Calculations on the (001) rutile hafnium dioxide surface (4.8 Å film) with CHGNet 0.3.0 (machine-learned potential) yield a surface energy σ of 1.91 J/m2.

With rev-vdW-DF2, we obtain for the (110) chalcopyrite AGS surface in I-42d (12.0 Å film) (remark: doubtful: it includes the strain energy of another functional's geometry) a surface energy σ of 0.52 J/m2.

Calculations on the (11-20) surface of trigonal SiC2 (silicon dicarbide) in P-3m1 (5.8 Å film) with PET-MAD-S 1.6 (machine-learned potential) yield a surface energy σ of 1.29 J/m2.

With DFT (PBEsol), we obtain for the (11-20) surface of VNbC2 in P-6m2 (8.8 Å film) a surface energy σ of 2.66 J/m2.

With DFT (PBE), we obtain for the (10-10) wurtzite indium(III) phosphide surface in P63mc (3.6 Å film) (remark: doubtful: it includes the strain energy of another functional's geometry) a surface energy σ of 0.42 J/m2. Experiment gives InP (F-43m) a surface energy of 0.86 J/m² ((110) face, fracture surface energy).

With DFT (LDA), we obtain for the (001) FeSi-type cobalt monosilicide surface (4.4 Å film) a surface energy σ of 2.32 J/m2.

Calculations on the (001) surface of titania(B) in C2/m (12.5 Å film) with Buckingham (force field) yield a surface energy σ of 1.04 J/m2. In experiments on TiO2 (rutile, P42/mnm), the mean surface energy is 2.2 J/m² (anhydrous surface).

Calculations on the (010) surface of LiLa2TaO6 in P21/c (8.6 Å film) with DFT (PBEsol) yield a surface energy σ of 1.09 J/m2.

Calculations on the (100) tetragonal Cd3STe2 surface in I-4m2 (6.8 Å film) with DFT (LDA) (remark: doubtful: it includes the strain energy of another functional's geometry) yield a surface energy σ of 0.45 J/m2.

With DFT (PBE), we obtain for the (11-20) surface of Hf2NP in R-3m (5.1 Å film) a surface energy σ of 1.63 J/m2.

Calculations on the (001) surface of Ni (nickel) (5.2 Å film) with PW91 (remark: doubtful: it includes the strain energy of another functional's geometry) yield a surface energy σ of 2.22 J/m2. Experiment gives Ni (Fm-3m) a mean surface energy of 2.28 J/m² (crystal-vapor).

With PET-OMAD-S (machine-learned potential), we obtain for the (11-20) surface of PdPtTe2 in P-3m1 (10.5 Å film) a surface energy σ of 0.60 J/m2.